First-principles data

compound, space group, case, method, remark, [E(slab + n Cl) − E(slab) − (n/2) E(Cl2)]/n without ZPE [eV]
Os, "P63/mmc, hexagonal", "freestanding (0001) thin film (t = 1.08 nm), 5 atomic layers, with 7.7 Cl atoms/nm² adsorbed in an ordered layer on the top face", PBEsol on rescaled r2SCAN geometries, not checked against measurements; the adsorbed atoms are so close that they probably repel and overlap, -1.69
NbP, "I41md, tetragonal", "freestanding (100) thin film (t = 0.67 nm), 4 atomic layers, with 2.6 Cl atoms/nm² adsorbed in an ordered layer on the top face", r2SCAN meta-GGA, not checked against measurements, -3.90